r2SCAN+rVV10//rev-vdW-DF2 predicts that the reaction Ru(EtCp)(dmpd)* → Ru(dmpd)* + (EtCp)* on Ru(0001) (dmpd: 2,4-dimethylpentadienyl) (remark: the same calculation in rev-vdW-DF2 missed its lab check; a lower path, on which other bonds change too, may exist; DFT didn't follow the whole path; the saddle is mainly another motion than the bond's breaking) has a saddle-point energy with respect to the gaseous reactant of -0.94 eV.